Simulation summary

crystal & symmetry & case & functional & remark & result \\
\hline
ordered Hf₀.₅Zr₀.₅O₂ & Pc, No. 7 & substitutional Ta on the Hf site neighboring substitutional Ga on the Hf site, polar orthorhombic phase, Hf and Zr in alternate (001) planes, charge 0, atom: Ga with 6 O at 1.94 to 2.26 Å, part of the defect & HSE06 ΔSCF on r2SCAN geometries & such values missed their lab check, which had only other elements & ΔEB(Ga 2p) relative to Ga_Hf (q = -1) 0.07 eV \\
amorphous In-Ga-Zn oxide (In:Ga:Zn = 3:1:1) & - & Ga atom (neighbours O at 1.82, 1.84, 1.84 and 1.88 Å; nearest metal Ga at 3.08 Å), defect-free, quenched sample 6 & LAK ΔSCF on r2SCAN geometries & not checked against measurements; a learned potential made the glass & Ga 2p chemical shift in binding energy, referenced to the average of all Ga sites in the defect-free film -0.24 eV \\
amorphous In-Ga-Zn oxide (In:Ga:Zn = 1:4:1) & - & Ga atom (neighbours O at 1.82, 1.87 and 1.94 Å; H at 1.57 Å; nearest metal Ga at 3.14 Å; 1.57 Å from the defect) at an O vacancy holding two H (charge +2; as one H on metal and a hydroxyl; the missing O was bonded to 2 Ga and 1 Zn; nearest metals Ga at 1.9 Å, Ga at 2.2 Å, Zn at 2.6 Å, Ga at 3.0 Å and Ga at 3.6 Å) & LAK ΔSCF on r2SCAN geometries & not checked against measurements; a learned potential made the glass; without the cell's charged background, about 0.2 eV higher per unit of positive charge & Ga 2p chemical shift in binding energy, referenced to the average of all Ga sites in the defect-free film 0.45 eV \\
amorphous In-Ga mixed oxide with a molar In-to-Ga ratio of 1:1 & - & Ga atom (with a share of the trapped electrons; neighbours O at 1.90, 1.92 and 1.94 Å; nearest metal In at 2.65 Å; 1.74 Å from the defect) at an O vacancy with one H 3.2 Å away (charge -1; as H on metal; the missing O was bonded to 1 In and 2 Ga; the metals nearest to the vacant site are In at 1.7 Å, Ga at 1.7 Å, Ga at 2.2 Å, Ga at 2.6 Å and Ga at 3.5 Å) & HSE06 ΔSCF on r2SCAN geometries & not checked against measurements; a learned potential made the glass; metals trap two of the electrons, and in HSE06 such forms are almost never as stable as charge +1; includes a lasting rearrangement of the glass; without the cell's charged background, about 0.2 eV higher per unit of positive charge & Ga 2p chemical shift in binding energy, referenced to the average of all Ga sites in the defect-free film -0.55 eV \\
Al₂O₃-covered GaN(0001) & - & Ga atom (bonded to 1 H at 1.66 Å and 3 N at 1.92 to 1.94 Å; bonded to the added H; 0.9 Å into the GaN from the interface at the Ga face (0001) of GaN) at an O vacancy with added 2 H (charge +2; 0.9 Å into the amorphous Al2O3 from the interface at the Ga face (0001) of GaN) in a stack & PBEsol ΔSCF on HSE06 geometries & atoms' shifts narrowly missed their lab check; one small model of the interface; the glass has partly ordered & Ga 2p core-level shift (CLS) from the mean binding energy inside the GaN in the absence of the defect 0.76 eV; ΔE_init(Ga 2p) relative to the mean binding energy inside defect-free GaN 0.80 eV; Ga 2p core-level shift due to final-state screening, measured from the interior average of the GaN with the defect absent -0.04 eV \\
amorphous In-Ga oxide (In:Ga = 1:2) & - & Ga atom (neighbours O at 1.81, 1.82, 1.84 and 1.92 Å; nearest metal Ga at 2.91 Å; 2.51 Å from the defect) at interstitial H (charge +1; as a hydroxyl; nearest metals Ga at 2.5 Å, In at 2.6 Å, Ga at 2.7 Å, Ga at 2.8 Å and In at 3.2 Å) & r2SCAN ΔSCF & not checked against measurements; a learned potential made the glass; without the cell's charged background, about 0.2 eV higher per unit of positive charge & Ga 2p chemical shift in binding energy, referenced to the average of all Ga sites in the defect-free film 0.35 eV \\
a-Al₂O₃ on a-In₃GaZn₂O₈ & - & Ga atom (bonded to 4 O at 1.85 to 1.93 Å; 2.4 Å from the defect's centre; 1.2 Å into the amorphous In3GaZn2O8 from the interface) at an O vacancy (charge 0; 0.6 Å into the amorphous In3GaZn2O8 from the interface) in a stack & HSE06 ΔSCF & atoms' shifts narrowly missed their lab check; one small model of the interface & Ga 2p chemical shift from the average binding energy in the bulk-like region of the amorphous In₃GaZn₂O₈ in the absence of the defect 0.44 eV \\
amorphous Al2O3 on β-Ga2O3(-201) & - & Ga atom (bonded to 1 H at 1.58 Å and 3 O at 1.88 to 1.93 Å; bonded to the added H; 0.2 Å into the β-Ga2O3 from the interface) at interstitial H (charge -1; 1.1 Å into the amorphous Al2O3 from the interface) in a stack & HSE06 ΔSCF & atoms' shifts narrowly missed their lab check; one small model of the interface; the glass has partly ordered & shift in Ga 2p binding energy relative to the average Ga 2p line in pristine β-Ga₂O₃ -1.05 eV \\
amorphous Ga-Zn mixed oxide with a molar Ga-to-Zn ratio of 1:1 & - & Ga atom (with a share of the trapped electrons; neighbours O at 1.87, 1.90 and 1.93 Å; nearest metal Zn at 2.43 Å; 4.28 Å from the defect) at an O vacancy holding one H (charge -1; as H on metal; the missing O was bonded to 1 Ga and 3 Zn; nearest metals Zn at 1.7 Å, Zn at 1.9 Å, Ga at 2.2 Å, Zn at 2.6 Å and Ga at 3.2 Å) & HSE06 ΔSCF on r2SCAN geometries & not checked against measurements; a learned potential made the glass; metals trap two of the electrons; without the cell's charged background, about 0.2 eV higher per unit of positive charge & Ga 2p chemical shift in binding energy, referenced to the average of all Ga sites in the defect-free film -1.01 eV \\
SiO2 on the polar faces of GaN & - & Ga atom (bonded to 2 N at 1.91 to 1.94 Å and 1 Ga at 2.47 Å; 2.5 Å from the defect's centre; 1.4 Å into the GaN from the interface at the Ga face (0001) of GaN) at an N vacancy with added F (charge 0; 0.2 Å into the GaN from the interface at the Ga face (0001) of GaN) in a stack & PBEsol ΔSCF on HSE06 geometries & atoms' shifts narrowly missed their lab check; one small model of the interface & Ga 2p core-level shift (CLS) from the mean binding energy inside the GaN in the absence of the defect 0.20 eV; ΔE_init(Ga 2p) relative to the mean binding energy inside defect-free GaN 0.47 eV; Ga 2p core-level shift due to final-state screening, measured from the interior average of the GaN with the defect absent -0.27 eV \\
corundum (alumina) & - & substitutional Ge on the Al site neighboring substitutional Ga on the Al site, charge -1, atom: Ga with 6 O at 1.95 to 2.00 Å, part of the defect & PBEsol ΔSCF on r2SCAN geometries & such values missed their lab check, which had only other elements & ΔEB(Ga 2p) relative to Ga_Al (q = 0) -0.69 eV \\
CuAu-I ordered In₀.₅Ga₀.₅As & - & substitutional Os on the Ga site, In and Ga in alternate (001) planes (the real alloy is mostly random), charge +1, atom: Ga with 4 As at 2.47 to 2.54 Å, 4.1 Å from the defect & HSE06 ΔSCF on r2SCAN geometries & such values missed their lab check, which had only other elements; one k-point can split like atoms by about 0.3 eV & Ga 2p core-level shift relative to the perfect crystal 0.15 eV \\
amorphous Ga-Zn mixed oxide with a molar Ga-to-Zn ratio of 2:1 & - & Ga atom (neighbours O at 1.84, 1.85 and 1.88 Å; H at 1.54 Å; nearest metal Zn at 3.11 Å; 1.54 Å from the defect) at interstitial H (charge -1; as H on metal; nearest metals Ga at 1.5 Å, Ga at 2.6 Å, Ga at 2.8 Å, Ga at 3.1 Å and Zn at 3.1 Å) & LAK ΔSCF on r2SCAN geometries & not checked against measurements; a learned potential made the glass; usually not the lowest form at this charge; includes a lasting rearrangement of the glass; without the cell's charged background, about 0.2 eV higher per unit of positive charge & Ga 2p chemical shift in binding energy, referenced to the average of all Ga sites in the defect-free film -0.37 eV \\
β-gallium oxide & C2/m, No. 12 & Li interstitial neighboring substitutional S on the O site, charge +1, on the O site with 3 Ga at 1.84 to 1.94 Å, atom: Ga with 3 O at 1.82 to 1.85 Å and 1 S at 2.17 Å, 2.2 Å from the defect & PBEsol ΔSCF on r2SCAN geometries & such values missed their lab check, which had only other elements & Ga 2p XPS chemical shift vs. the equivalent site in the defect-free crystal 0.36 eV; Ga 2p binding energy minus its site-averaged value in the defect-free lattice 0.43 eV \\
Al₂O₃-covered Al₀.₂₅Ga₀.₇₅N(0001) & - & Ga atom (bonded to 3 N at 1.99 to 2.12 Å and 1 Al at 2.76 Å; 1.8 Å from the defect's centre; 3.3 Å into the Al0.25Ga0.75N from the interface at the Ga face (0001) of Al0.25Ga0.75N) at an N vacancy (charge -1; 4.0 Å into the Al0.25Ga0.75N from the interface at the Ga face (0001) of Al0.25Ga0.75N) in a stack & PBEsol ΔSCF on HSE06 geometries & atoms' shifts narrowly missed their lab check; one small model of the interface; the glass has partly ordered & defect-induced shift in the Ga 2p binding energy of the same atom -1.06 eV; initial-state part of the defect-induced Ga 2p BE shift (same atom, with vs. without the defect) -0.52 eV; final-state contribution to the Ga 2p core-level shift relative to the same atom without the defect -0.54 eV \\
a-InGaZnO (In:Ga:Zn = 3:2:1) & - & Ga atom (neighbours O at 1.83, 1.88 and 1.89 Å; H at 1.64 Å; nearest metal In at 3.08 Å; 1.64 Å from the defect) at an O vacancy holding two H (charge +2; as one H on metal and a hydroxyl; the missing O was bonded to 2 In and 2 Ga; nearest metals Ga at 1.7 Å, In at 2.3 Å, In at 2.4 Å, Ga at 2.6 Å and In at 3.5 Å) & r2SCAN ΔSCF & not checked against measurements; a learned potential made the glass; without the cell's charged background, about 0.2 eV higher per unit of positive charge & Ga 2p chemical shift in binding energy, referenced to the average of all Ga sites in the defect-free film 0.29 eV \\